{"compound": "(10-10)-oriented MnPdGe surface", "space_group": "No. 189", "system": "outermost layer Mn, subsurface Ge", "method": "r²SCAN", "surface energy [J/m²]": 1.38}
{"compound": "(001)-oriented Y2Ni2Ga surface", "space_group": "No. 71", "system": "outermost layer Y, subsurface Ni2Ga", "method": "r²SCAN", "surface energy [J/m²]": 1.22}
{"compound": "(110)-oriented Y7In3N2 surface", "space_group": "No. 65", "system": "outermost layer half a plane of Y, subsurface YN, Y and In", "method": "r²SCAN", "surface energy [J/m²]": 1.25}
{"compound": "(0001)-oriented K2TiF6 surface", "space_group": "No. 164", "system": "outermost layer K, subsurface 3 F", "method": "r²SCAN", "surface energy [J/m²]": 0.20}
{"compound": "NiBi", "space_group": "Cmcm", "system": "(001) surface, ending in half a plane of NiBi over NiBi", "method": "r²SCAN", "surface energy [J/m²]": 0.88}
{"compound": "(001)-oriented Ba2ErCl7 surface", "space_group": "No. 14", "system": "outermost layer Cl, subsurface Ba, Cl and Cl", "method": "r2SCAN+rVV10", "surface energy [J/m²]": 0.44}
{"compound": "AgTi3S6", "space_group": "P-31c", "system": "(2-1-14) surface, ending in 3 S over AgTi3", "method": "r²SCAN", "surface energy [J/m²]": 0.35}
{"compound": "(100)-oriented YNb2Al4 surface", "space_group": "No. 139", "system": "outermost layer 2 Al, subsurface YNb2", "method": "r²SCAN", "surface energy [J/m²]": 1.87}
{"compound": "(321)-oriented B2 CsCl surface", "system": "outermost layer half a plane of CsCl, subsurface CsCl", "method": "r2SCAN+rVV10", "surface energy [J/m²]": 0.29}
{"compound": "(010)-oriented CsHg surface", "space_group": "No. 2", "system": "outermost layer Hg, subsurface Cs", "method": "r²SCAN", "surface energy [J/m²]": 0.22}
{"compound": "CaZnFe(AsO4)2(O2)", "space_group": "No. 2", "system": "(112) surface plane, outermost layer half a plane of Ca, subsurface O", "method": "r2SCAN+U", "surface energy [J/m²]": 0.79}
{"compound": "K3SbSe3", "space_group": "P213", "system": "(110) surface, ending in Se over K", "method": "r2SCAN+rVV10", "surface energy [J/m²]": 0.32}
{"compound": "(110)-oriented Cu2ZrIn surface", "space_group": "No. 225", "system": "outermost layer Cu2ZrIn, subsurface Cu2ZrIn", "method": "r²SCAN", "surface energy [J/m²]": 1.58}
{"compound": "(021)-oriented CaBi2 surface", "space_group": "No. 63", "system": "outermost layer Bi, subsurface Bi and Ca", "method": "r2SCAN+rVV10", "surface energy [J/m²]": 0.59}
{"compound": "(131)-oriented Sc6SeS5 surface", "space_group": "No. 12", "system": "outermost layer Sc, subsurface Sc4SeS5", "method": "r²SCAN", "surface energy [J/m²]": 0.62}
{"compound": "(103)-oriented La3Ta2N6 surface", "space_group": "No. 139", "system": "outermost layer La, subsurface 2 N", "method": "r²SCAN", "surface energy [J/m²]": 1.49}
{"compound": "(001)-oriented YNiGe surface", "space_group": "No. 62", "system": "outermost layer Y, subsurface NiGe", "method": "r²SCAN", "surface energy [J/m²]": 1.87}
{"compound": "(11-20)-oriented CdGa4Sb4Se surface", "space_group": "No. 160", "system": "outermost layer CdGa4Sb4Se, subsurface CdGa4Sb4Se", "method": "r2SCAN+rVV10", "surface energy [J/m²]": 0.64}
{"compound": "(10-2)-oriented YP5 surface", "space_group": "No. 11", "system": "outermost layer half a plane of P, subsurface YP2", "method": "r²SCAN", "surface energy [J/m²]": 0.93}
{"compound": "(10-11)-oriented SrHg3 surface", "space_group": "No. 194", "system": "outermost layer Hg, subsurface Sr", "method": "r²SCAN", "surface energy [J/m²]": 0.59}
{"compound": "(010)-oriented columbite-type NiV2O6 surface", "system": "outermost layer 2 O, subsurface 4 O", "method": "r2SCAN+U", "surface energy [J/m²]": 0.72}
{"compound": "(111)-oriented CaBe13 surface", "space_group": "No. 226", "system": "outermost layer half a plane of Ca, subsurface 3 Be", "method": "r²SCAN", "surface energy [J/m²]": 2.42}
{"compound": "(110)-oriented Heusler Ni2TiIn surface", "system": "outermost layer Ni2TiIn, subsurface Ni2TiIn", "method": "r²SCAN", "surface energy [J/m²]": 1.65}
{"compound": "příbramite (CuSbSe2)", "space_group": "Pnma", "system": "(001) surface, ending in CuSe over Se", "method": "r2SCAN+rVV10", "surface energy [J/m²]": 0.31}
{"compound": "(21-34)-oriented In3VO6 surface", "space_group": "No. 148", "system": "outermost layer InO, subsurface InO and O", "method": "r²SCAN", "surface energy [J/m²]": 1.15}
{"compound": "(010)-oriented Ba4P2O surface", "space_group": "No. 64", "system": "outermost layer Ba, subsurface P", "method": "r2SCAN+rVV10", "surface energy [J/m²]": 0.56}
{"compound": "(111)-oriented ZnSeO4·H2O surface", "space_group": "No. 15", "system": "outermost layer H, subsurface H, O, O and O", "method": "r²SCAN", "surface energy [J/m²]": 0.41}
{"compound": "(10-12)-oriented ZnFeIrO6 surface", "space_group": "No. 163", "system": "outermost layer O, subsurface 2 O, O and FeIr", "method": "r²SCAN", "surface energy [J/m²]": 0.96}
{"compound": "(101)-oriented ZrTi2Al4 surface", "space_group": "No. 139", "system": "outermost layer 2 Al, subsurface Ti", "method": "r²SCAN", "surface energy [J/m²]": 1.80}
{"compound": "(110)-oriented Sc2Ti2O7 surface", "space_group": "No. 12", "system": "outermost layer O, subsurface O and Sc", "method": "r²SCAN", "surface energy [J/m²]": 1.26}
{"compound": "Fe2MoAl", "space_group": "Fm-3m", "system": "(100) surface, ending in half a plane of Fe over MoAl", "method": "r²SCAN", "surface energy [J/m²]": 2.75}
{"compound": "(111)-oriented BaZn2Si2O7 surface", "space_group": "No. 63", "system": "outermost layer Ba, subsurface 2 O", "method": "r²SCAN", "surface energy [J/m²]": 0.82}